First-principles data

Compound; Space group; Theory; Result
Y5Ge3O; P63/mcm; r²SCAN; "free-carrier plasma energy without interband screening 1.74 eV; smallest principal value of unscreened ħω_p 1.67 eV; lowest-energy plasmon 14.72 eV; total solar absorptance of an opaque surface 56 %; VLT (10 nm film) 33 %; hyperbolic bandwidth 0.00 eV"
Hf1 P2 Rh2; P-3m1, no. 164; r²SCAN; "free-carrier plasma energy without interband screening 4.77 eV; smallest principal value of unscreened ħω_p 4.63 eV; lowest-energy plasmon 20.76 eV; total solar absorptance of an opaque surface 46 %; VLT (10 nm film) 32 %; hyperbolic bandwidth 0.00 eV"
La1 Mg1 Pd1; P-62m, no. 189; r²SCAN; "free-carrier plasma energy without interband screening 3.08 eV; smallest principal value of unscreened ħω_p 2.76 eV; lowest-energy plasmon 10.51 eV; LSPR quality factor −ε′/ε″ (λ = 633 nm) 0.68; total solar absorptance of an opaque surface 38 %; VLT (10 nm film) 37 %"
In1 Sn4; Immm, no. 71; r²SCAN; "free-carrier plasma energy without interband screening 9.58 eV; smallest principal value of unscreened ħω_p 8.61 eV; lowest-energy plasmon 12.78 eV; LSPR quality factor −ε′/ε″ (λ = 633 nm) 1.2; total solar absorptance of an opaque surface 13 %; VLT (10 nm film) 10 %"
Cu1 Si1; Pnma, no. 62; r²SCAN; "free-carrier plasma energy without interband screening 3.12 eV; smallest principal value of unscreened ħω_p 2.17 eV; lowest-energy plasmon 17.74 eV; total solar absorptance of an opaque surface 41 %; VLT (10 nm film) 10 %; hyperbolic bandwidth 0.00 eV"
Y3Hf3Rh9Si2; P-62m; r²SCAN; "free-carrier plasma energy without interband screening 3.21 eV; smallest principal value of unscreened ħω_p 1.62 eV; lowest-energy plasmon 12.80 eV; LSPR quality factor −ε′/ε″ (λ = 633 nm) 0.19; total solar absorptance of an opaque surface 44 %; VLT (10 nm film) 33 %"
Ga1 Mg2 Rh1; P63/mmc, no. 194; r²SCAN; "free-carrier plasma energy without interband screening 5.72 eV; smallest principal value of unscreened ħω_p 4.33 eV; lowest-energy plasmon 14.18 eV; LSPR quality factor −ε′/ε″ (λ = 633 nm) 0.09; total solar absorptance of an opaque surface 37 %; VLT (10 nm film) 30 %"
Cu8 Ti1 Zn2; C2/m, no. 12; r²SCAN; "free-carrier plasma energy without interband screening 3.97 eV; smallest principal value of unscreened ħω_p 3.43 eV; lowest-energy plasmon 11.98 eV; LSPR quality factor −ε′/ε″ (λ = 633 nm) 0.27; total solar absorptance of an opaque surface 33 %; VLT (10 nm film) 13 %"
Zr2Ir3Si; R-3m; r²SCAN; "free-carrier plasma energy without interband screening 4.50 eV; smallest principal value of unscreened ħω_p 3.83 eV; lowest-energy plasmon 20.40 eV; total solar absorptance of an opaque surface 41 %; VLT (10 nm film) 21 %; hyperbolic bandwidth 0.00 eV"
Mg1 Pt1 Sm1; P-62m, no. 189; r²SCAN; "free-carrier plasma energy without interband screening 3.50 eV; smallest principal value of unscreened ħω_p 2.89 eV; lowest-energy plasmon 12.44 eV; LSPR quality factor −ε′/ε″ (λ = 633 nm) 0.11; total solar absorptance of an opaque surface 38 %; VLT (10 nm film) 26 %"
As1 Ni1 P2 Si1; Cm, no. 8; r²SCAN; "free-carrier plasma energy without interband screening 4.35 eV; smallest principal value of unscreened ħω_p 3.56 eV; lowest-energy plasmon 19.65 eV; total solar absorptance of an opaque surface 52 %; VLT (10 nm film) 26 %; hyperbolic bandwidth 0.00 eV"
Ga1 Ge1 Mg2; P21/m, no. 11; r²SCAN; "free-carrier plasma energy without interband screening 4.92 eV; smallest principal value of unscreened ħω_p 3.85 eV; lowest-energy plasmon 14.02 eV; total solar absorptance of an opaque surface 46 %; VLT (10 nm film) 14 %; hyperbolic bandwidth 0.10 eV"
Mn1 Rh1 Zn6; P-6m2, no. 187; r²SCAN; "free-carrier plasma energy without interband screening 4.86 eV; smallest principal value of unscreened ħω_p 4.39 eV; lowest-energy plasmon 14.01 eV; total solar absorptance of an opaque surface 40 %; VLT (10 nm film) 29 %; hyperbolic bandwidth 0.00 eV"
Ag2 Mg2 Sr1; I4/mmm, no. 139; r²SCAN; "free-carrier plasma energy without interband screening 5.79 eV; smallest principal value of unscreened ħω_p 5.37 eV; lowest-energy plasmon 7.76 eV; LSPR quality factor −ε′/ε″ (λ = 633 nm) 2.3; total solar absorptance of an opaque surface 19 %; VLT (10 nm film) 43 %"
Cu1 Li3 P3; C2/m, no. 12; r²SCAN; "free-carrier plasma energy without interband screening 3.27 eV; smallest principal value of unscreened ħω_p 1.83 eV; lowest-energy plasmon 1.62 eV; width of the transparency window above the plasmon 0.00 eV; total solar absorptance of an opaque surface 65 %; VLT (10 nm film) 55 %"
Hf2 In1 Zn2; P4/mbm, no. 127; r²SCAN; "free-carrier plasma energy without interband screening 3.28 eV; smallest principal value of unscreened ħω_p 2.99 eV; lowest-energy plasmon 14.83 eV; total solar absorptance of an opaque surface 47 %; VLT (10 nm film) 23 %; hyperbolic bandwidth 0.00 eV"
Pd12Cu3Ga; P4/mmm; r²SCAN; "free-carrier plasma energy without interband screening 5.29 eV; smallest principal value of unscreened ħω_p 5.18 eV; LSPR quality factor −ε′/ε″ (λ = 633 nm) 0.72; total solar absorptance of an opaque surface 28 %; VLT (10 nm film) 25 %; hyperbolic bandwidth 0.00 eV"
La1 Sc1 Se2; R-3m, no. 166; r²SCAN; "free-carrier plasma energy without interband screening 4.94 eV; smallest principal value of unscreened ħω_p 4.75 eV; lowest-energy plasmon 11.61 eV; LSPR quality factor −ε′/ε″ (λ = 633 nm) 0.75; total solar absorptance of an opaque surface 42 %; VLT (10 nm film) 75 %"
ordered CaIn2.5Ga0.5; I4/mmm, no. 139; r²SCAN; "free-carrier plasma energy without interband screening 7.22 eV; smallest principal value of unscreened ħω_p 7.16 eV; lowest-energy plasmon 11.73 eV; LSPR quality factor −ε′/ε″ (λ = 633 nm) 1.8; total solar absorptance of an opaque surface 17 %; VLT (10 nm film) 22 %"
Al12 Cu1 Y4; Im-3m, no. 229; r²SCAN; "free-carrier plasma energy without interband screening 3.75 eV; lowest-energy plasmon 14.90 eV; LSPR quality factor −ε′/ε″ (λ = 633 nm) 0.08; total solar absorptance of an opaque surface 37 %; VLT (10 nm film) 15 %; average imaginary part of the interband relative permittivity (800–2500 nm) 42"
C1 Hf2 N1; R-3m, no. 166; r²SCAN; "free-carrier plasma energy without interband screening 6.94 eV; smallest principal value of unscreened ħω_p 6.65 eV; lowest-energy plasmon 22.17 eV; LSPR quality factor −ε′/ε″ (λ = 633 nm) 0.93; total solar absorptance of an opaque surface 37 %; VLT (10 nm film) 70 %"
Al1 Cu1 Ru1; Cmmm, no. 65; r²SCAN; "free-carrier plasma energy without interband screening 4.51 eV; smallest principal value of unscreened ħω_p 3.24 eV; lowest-energy plasmon 19.08 eV; LSPR quality factor −ε′/ε″ (λ = 633 nm) 0.01; total solar absorptance of an opaque surface 42 %; VLT (10 nm film) 23 %"
Ni2 Sn1 Tb2; P4/mbm, no. 127; r²SCAN; "free-carrier plasma energy without interband screening 4.02 eV; smallest principal value of unscreened ħω_p 3.32 eV; lowest-energy plasmon 14.84 eV; LSPR quality factor −ε′/ε″ (λ = 633 nm) 0.16; total solar absorptance of an opaque surface 41 %; VLT (10 nm film) 25 %"
Ag3 Pt1; P-6m2, no. 187; r²SCAN; "free-carrier plasma energy without interband screening 7.53 eV; smallest principal value of unscreened ħω_p 6.05 eV; LSPR quality factor −ε′/ε″ (λ = 633 nm) 1.4; total solar absorptance of an opaque surface 25 %; VLT (10 nm film) 43 %; hyperbolic bandwidth 0.00 eV"
Ge7 Rh2 Sr3; Cmmm, no. 65; r²SCAN; "free-carrier plasma energy without interband screening 3.97 eV; smallest principal value of unscreened ħω_p 2.13 eV; lowest-energy plasmon 13.66 eV; LSPR quality factor −ε′/ε″ (λ = 633 nm) 0.45; total solar absorptance of an opaque surface 38 %; VLT (10 nm film) 32 %"
YNi4Au3O12; Im-3; r2SCAN+U; "free-carrier plasma energy without interband screening 2.52 eV; total solar absorptance of an opaque surface 69 %; VLT (10 nm film) 73 %; average imaginary part of the interband relative permittivity (800–2500 nm) 10"
Ca8Pt2In; C2/m; r²SCAN; "free-carrier plasma energy without interband screening 2.49 eV; smallest principal value of unscreened ħω_p 2.30 eV; lowest-energy plasmon 9.68 eV; LSPR quality factor −ε′/ε″ (λ = 633 nm) 0.73; total solar absorptance of an opaque surface 40 %; VLT (10 nm film) 43 %"
As2 Ni1 Sr2; C2/m, no. 12; r²SCAN; "free-carrier plasma energy without interband screening 2.33 eV; smallest principal value of unscreened ħω_p 0.91 eV; lowest-energy plasmon 13.48 eV; total solar absorptance of an opaque surface 61 %; VLT (10 nm film) 40 %; hyperbolic bandwidth 0.48 eV"
As3 C1 Te4 Y8; R-3m, no. 166; r2SCAN+rVV10; "free-carrier plasma energy without interband screening 3.27 eV; smallest principal value of unscreened ħω_p 2.59 eV; lowest-energy plasmon 16.11 eV; total solar absorptance of an opaque surface 66 %; VLT (10 nm film) 48 %; hyperbolic bandwidth 0.06 eV"
Ag1 Al12 Zn7; R-3, no. 148; r²SCAN; "free-carrier plasma energy without interband screening 7.09 eV; smallest principal value of unscreened ħω_p 6.50 eV; lowest-energy plasmon 14.35 eV; LSPR quality factor −ε′/ε″ (λ = 633 nm) 2.6; total solar absorptance of an opaque surface 10 %; VLT (10 nm film) 11 %"
Sc4Bi2SbSe; P2/m; r2SCAN+rVV10; "free-carrier plasma energy without interband screening 3.34 eV; smallest principal value of unscreened ħω_p 3.20 eV; lowest-energy plasmon 15.93 eV; total solar absorptance of an opaque surface 58 %; VLT (10 nm film) 32 %; hyperbolic bandwidth 0.00 eV"
Mg1 Pt1 Sr1; Pnma, no. 62; r²SCAN; "free-carrier plasma energy without interband screening 3.79 eV; smallest principal value of unscreened ħω_p 3.52 eV; lowest-energy plasmon 6.89 eV; LSPR quality factor −ε′/ε″ (λ = 633 nm) 0.47; total solar absorptance of an opaque surface 41 %; VLT (10 nm film) 34 %"